{"formula": "As2 Ho2 Ni1", "sg": "P63/mmc", "xc": "r2SCAN meta-GGA", "ħω_p [eV]": 2.10, "rms electron group velocity at E_F [×10⁵ m/s]": 3.94, "bulk resistivity × electron mean free path [×10⁻¹⁶ Ω m²]": 47.7, "smallest principal plasma frequency [eV]": 1.66, "maximum plasma frequency [eV]": 2.28, "figure of merit ρλ along the optimal transport axis [×10⁻¹⁶ Ω m²]": 42.0}